Calculated properties

compound  symmetry  system  theory  remark  result
silicon(IV) oxide  C2  +2% biaxial strain in (001), no Poisson relaxation  non-SCC DFTB (tight binding)  -  energy relative to the unstrained structure 6.098 meV/atom; mean in-plane stress σ$_∥$ (positive = tensile) 2.982 GPa
rutile vanadium(IV) oxide  -  ε$_{biax}$ = +2.25% in the (110) plane  CHGNet 0.3.0 (machine-learned potential)  doubtful: it relaxed to a cell whose proportions differ from the given one's by over 8%  energy relative to the unstrained structure 13.85 meV/atom; mean in-plane stress σ$_∥$ (positive = tensile) 9.771 GPa
In2PAs  R3m  +2.4% biaxial strain in the (0001) plane  PBE  -  energy relative to the unstrained structure 10.85 meV/atom; mean in-plane stress σ$_∥$ (positive = tensile) 2.508 GPa
gold aluminum selenide (AuAlSe$_2$)  -  two-dimensional crystal, biaxially strained in plane by +1.5%  RPBE  -  energy relative to the unstrained structure 2.628 meV/atom; average in-plane stress σ$_{2D}$ (+ tensile, − compressive) 0.629 N/m
AlAs$_2$In$_2$Sb  P3m1  ε$_{biax}$ = -2.4% in the (0001) plane  PBE  -  energy relative to the unstrained structure 11.29 meV/atom; mean in-plane stress σ$_∥$ (positive = tensile) -2.609 GPa
Nb-W-Mo compound NbWMo$_2$  Pm  ε$_{biax}$ = -2% in the (001) plane  PET-OMAD-S (machine-learned potential)  -  energy relative to the unstrained structure 13.25 meV/atom; mean in-plane stress σ$_∥$ (positive = tensile) -6.746 GPa
AlAsBN  P$\bar{6}$m2  uniaxially strained by +1% along [11$\bar{2}$0]  PBE+D3(BJ)  -  energy relative to the unstrained structure 1.562 meV/atom; tension-positive uniaxial stress 3.510 GPa
wolframite nickel tungsten oxide  -  uniaxially strained by -3.6% along [001]  PET-OMat-S (machine-learned potential)  -  energy relative to the unstrained structure 10.22 meV/atom; tension-positive uniaxial stress -8.019 GPa
Ba2SrTi3O9  Amm2  -0.5% biaxial strain in the (001) plane  PBEsol  -  energy relative to the unstrained structure 0.826 meV/atom; mean in-plane stress σ$_∥$ (positive = tensile) -1.867 GPa
Al$_2$As$_5$B$_2$In$_4$Sb$_3$  Amm2  +1.12% [100]/[010] shear strain  MACE-MPA-0 (machine-learned potential)  -  energy relative to the unstrained structure 0.138 meV/atom; shear stress τ 0.152 GPa
gallium aluminum arsenide (GaAl$_4$As$_5$)  R3m  ε$_{biax}$ = -1% in the (11$\bar{2}$0) plane  PET-OMat-S (machine-learned potential)  -  energy relative to the unstrained structure 2.032 meV/atom; mean in-plane stress σ$_∥$ (positive = tensile) -1.406 GPa
scandium aluminum nitride (ScAlN$_2$)  P$\bar{3}$m1  +3.6% [1$\bar{1}$00]/[0001] shear strain  PBEsol  -  energy relative to the unstrained structure 6.455 meV/atom; shear stress τ 5.880 GPa